{"formula": "S hopping along O-Si⁴⁺-S(for O) in amorphous SiO2, model E (around 31: Si-O-Si 120° and 120°)", "xc": "HSE06 (VASP, on a learned potential's structure, cutoff ev: 600, fock grid: Normal, mesh: 2)", "migration barrier [eV]": 1.31}
{"formula": "H diffusion hop along the P_O–Si⁴⁺–O path in a-SiO2 (model E, around site 31, ∠Si–O–Si = 120° and 120°)", "xc": "r2SCAN (VASP, relaxed, arrangements: 3, test path: True)", "migration barrier [eV]": 2.38}
{"formula": "H migration along the Si⁰-Si³⁺-O path at the Si(110)/SiO2 interface (model H, entry 52, Si-Si bond length 2.31 Å, Si-O-Si angle 146°)", "xc": "r2SCAN (CP2K, relaxed, arrangements: 3, test path: True)", "migration barrier [eV]": 1.16}
{"formula": "Se hop along Si3+–O–Si4+ bridge no. 26 (bridging angle 138°) in Si(110)–SiO2 interface model B", "xc": "HSE", "migration barrier [eV]": 0}
{"formula": "S jump across Si–O–Si bridge 20 (135°) of the model C Si(111)–SiO2 interface, following Sn–Se–Ge in place of Si¹⁺–O–Si⁴⁺", "xc": "HSE06 (CP2K, on relaxed structures)", "migration barrier [eV]": 1.05}
{"formula": "elementary sodium jump along O–Si⁴⁺–O in the amorphous SiO2 network (model A, around site 90, intertetrahedral Si–O–Si angles 141° and 158°)", "xc": "HSE06 (VASP, on relaxed structures, arrangements: 3, test path: True)", "migration barrier [eV]": 0.91}
{"formula": "Si migration along the Si¹⁺–O–Si⁴⁺ path at the Si(110)/SiO2 interface under -0.1% strain (model A, across 8, ∠Si–O–Si = 135°)", "xc": "HSE06 (CP2K, on a learned potential's structure, auxiliary basis: admm-tz2p)", "migration barrier [eV]": 1.95}
{"formula": "Li jump along O–Si⁴⁺–O in Si(001)/SiO2 interface model A strained by +1.0% with a net charge of +1 (around 30, Si–O–Si bond angles of 161° and 154°)", "xc": "HSE", "migration barrier [eV]": 0.94}